Crystal, Symmetry, Case, Method, Remark, Calculated band-gap energy [eV], experimental value
γ-InSe, -, -, HSE06+D3(BJ), -, 1.15, band gap 1.29 eV (γ)
NaInW2O8, P-3m1, -, evGW0@r²SCAN, -, 6.86, -
AuZrAsO₅, C2/c, -, DFT (r2SCAN), -, 2.35, -
KCoSe₂, R3m, -, hybrid DFT (HSE06), -, 1.48, -
P₃S₃O₂, I4/mmm, -, rVV10, -, 0.00, -
GeSi2, I-4m2, -1% biaxial strain in the (001) plane, M11, -, 4.74, -
RuIr₂CuAl₄, P4mm, -, HISS, -, 0.00, -
TaNbW₄Mo₂, P4̄m2, -, DFT (LDA), -, 0.00, -
ZrAgZn, P6̄m2, -, DFT (LDA), -, 0.00, -
HgZnSn₂Sb₄, I4̄, +3% shear strain between [110] and [001], DFT (LDA), -, 0.00, -
ReInAl₂, I4/mmm, -, WC, -, 0.00, -
BiSBr, P21/m, -, DD-RSH-CAM, -, 2.48, "BiSBr (SbSI type, Pnma): band gap 1.88 eV"
Ag₃NbS₂TeSe, Cm, +1% biaxial strain in the (001) plane, vdW-DF3-opt1, -, 1.22, -
Ag₂BaGeCl₆, R3, -, DFT (r2SCAN), -, 3.33, -
Sr₃AsBr₃, Pm3̄m, -, hybrid DFT (HSE06), -, 2.30, -
Pd₂CuZn₅, I4/mmm, -, hybrid DFT (HSE06), -, 0.00, -
Cd₄HgS₄Se, R3m, -, HISS, -, 1.38, -
TaNbPt₂Pd₈, C2/m, +3% uniaxial strain along [100], vdW-DF-cx, -, 0.00, -
YCo₂P₂, I4/mmm, -2.4% biaxial strain in the (100) plane, OFR2, -, 0.00, -
SrMgZnAl₂, I4̄m2, on the lattice of SrMgZnGa2, HISS, -, 0.00, -
NaCl-type BaTe, -, -, PBEsol+D3(BJ), -, 1.38, -
HfZrGe₂O₈, I4̄m2, +1.5% biaxial strain in the (100) plane, MGGAC, -, 5.26, -
SiTe, Cmc2₁, -3% biaxial strain in the (010) plane, LDA (VWN), doubtful: the gap is so narrow that the bands may be crossed or inverted, 0.11, "unstrained SiTe (amorphous): optical gap 1.24 eV (mobility edge to mobility edge transition, pump-probe reflectivity)"
SrMg₅As₄, P3̄m1, on the lattice of SrMg5P4, HLE17, -, 1.70, -
MoN₂, P6₄22, -, DFT (r2SCAN), -, 0.55, -
CdZn₂HgSe₃Te, Cm, -, GW (G0W0@r²SCAN), -, 0.90, -
YOH, R-3m, -, DFT (r2SCAN), -, 3.36, "YOH (fcc): optical gap 3.6 eV (film, direct allowed transitions, approximate value)"
BaO₄Br₂, Ccce, -, DFT (r2SCAN), -, 2.06, -
ScInAl₂N₄, P4̄m2, -, TASK, -, 3.00, -
Ta₄GaInC₂, P6̄m2, -, DFT (r2SCAN), -, 0.00, -
HgWN2, P63/mmc, -, DFT (LDA), -, 0.00, -
PbZnSe₂, Cm, -, DSH, -, 1.87, -